Task: estimate the HSE06 result for Si on C's site near the interface of nitrided SiO2 on 4H-SiC(11-20) (6.8 Å into the 4H-SiC from interface 2, at a site bonded to 4 Si) (remark: one site in one model; this method missed its lab check).
Answer: isotropic hyperfine coupling constant A_iso of the 29Si nucleus with the most spin density, charge state +1 -3.1 MHz